[PBEsol] trigonal Ge1 Mg2 (space group #157), Zn dopant on a Mg site (Zn_{Mg}) (4-fold site), 1 in 18: ΔE_sub = 0.36 eV
[r2SCAN] tetragonal Cl6 Ir1 K2 Na1 (space group #87), F dopant on a Cl site (F_{Cl}) (2-fold site), 1 in 18: ΔE_sub = -1.31 eV
[PET-OMat-S (machine-learned potential)] orthorhombic Cu1 Fe2 Sc5 (space group #69), Au dopant on a Cu site (Au_{Cu}), 1 in 4: ΔE_sub = -1.51 eV
[GAM] Hf3ZrRh2 (space group P4mm), Ti substituting for Hf (next to 5 Hf, 4 Rh and 4 Zr), 1 in 12 (remark: doubtful: it includes the strain energy of another functional's geometry): ΔE_sub = 0.21 eV
[r2SCAN] hexagonal Sn3 Ti5 (space group #193), Pb dopant on a Sn site (Pb_{Sn}), 1 in 12: ΔE_sub = 0.76 eV
[r2SCAN] Ca2TiPt3Si4 (space group C222), Pd substituting for Pt (4-fold site), 1 in 9: ΔE_sub = 0.75 eV
[MACE-MPA-0 (machine-learned potential)] SrAgO2 (space group C2/m), Hg substituting for Ag (10-fold site), 1 in 6: ΔE_sub = -0.40 eV
[PET-MAD-S 1.6 (machine-learned potential)] Na2TaBiO6 (space group R3), Hg substituting for Na (site 2 of 2), 1 in 8: ΔE_sub = 3.00 eV
[HSE06] ScAgZnAl (space group F-43m), Sn substituting for Al, 1 in 8 (remark: doubtful: it includes the strain energy of another functional's geometry): ΔE_sub = 0.56 eV
[PBEsol] HfPd6Ag (space group P4/mmm), Au substituting for Pd (next to 4 Ag and 8 Pd), 1 in 24: ΔE_sub = -0.24 eV
[r²SCAN+D3(BJ)] rhombohedral Ga1 S1 (space group #166), Mo dopant on a Ga site (Mo_{Ga}), 1 in 14: ΔE_sub = 3.11 eV
[vdW-DF-cx] orthorhombic Cu2 Ga3 Sc3 (space group #63), Lu dopant on a Sc site (Lu_{Sc}) (next to 4 Cu, 7 Ga and 4 Sc), 1 in 18 (remark: doubtful: it includes the strain energy of another functional's geometry): ΔE_sub = 0.05 eV
[PET-OMAD-S (machine-learned potential)] hexagonal Co6 Mg1 P4 (space group #187), As dopant on a P site (As_{P}) (9-fold site), 1 in 12: ΔE_sub = 1.61 eV
[rVV10] NbS3-I, Pb dopant on a Nb site (Pb_{Nb}) (site 1 of 2), 1 in 8: ΔE_sub = 2.96 eV
[SevenNet-0 (machine-learned potential)] orthorhombic Cu1 O3 Sr2 (space group #71), P dopant on an O site (P_{O}) (next to 2 Cu), 1 in 15: ΔE_sub = 4.66 eV
[MACE-MPA-0 (machine-learned potential)] NbAs2 (space group C2/m), Co substituting for As (8-fold site), 1 in 24: ΔE_sub = 2.53 eV